Calculated properties

- (10-10) In3Pt2 surface [P-3m1]: r2SCAN surface energy 1.02 J/m2